DFT results

LiCuSO₄ (I4̄) by vdW-DF → ΔE_f -1.30 eV per atom
Ce₂N₂Cl₅ (Cmmm) by PBEsol+D3(BJ)-ATM → ΔE_f -1.02 eV per atom
Zr₂Ru₃CoSi₂Ge (Amm2) by r2SCAN meta-GGA → ΔE_f -0.61 eV per atom
cesium gallium cadmium chloride (CsGaCdCl₆) (P312) by DFT (PBEsol) → ΔE_f -1.36 eV per atom
Co₄As₄Te₃Se (R3) by MACE-MPA-0 (machine-learned potential) → ΔE_f -0.21 eV per atom
intermetallic CaCuBi (P6₃mc) by BLYP (remark: doubtful: it includes the strain energy of another functional's geometry) → ΔE_f -0.49 eV per atom
AgMnS2 (P63/mmc) by DFT (PBEsol) → ΔE_f -0.44 eV per atom
Zn₃SnSi₂O₈ (C2/m) by r2SCAN meta-GGA → ΔE_f -1.99 eV per atom